Calculated properties

* bare Mo(110) surface relative to amorphous SiO2 with 4.1 OH nm⁻², initial uptake of Mo(C6H6)2 after the inhibitor bis(dimethylamino)dimethylsilane (100 Pa; a layer with a one-molecule gap in each cell wherever it stays), 10 Pa precursor partial pressure: transition-state theory on optB88-vdW//r2SCAN+rVV10 (no better than guessing on published processes) (remark: r2SCAN+rVV10 missed its lab check on sticking probabilities; first steps on ideal surfaces, not a film's selectivity; one patch of a glass that a learned potential made; the limits are for a further step that takes 1 s or no time; the slab has a lower form; this approach missed its lab check on selectivity; uptake on Mo(110) may be too high; uptake on SiO2 is rough) log10 uptake-rate ratio, Mo(110) over SiO2, at 350 °C (lower bound) 11.5, upper bound on log10 of the uptake-rate ratio, Mo(110) to SiO2, at 350 °C 13.0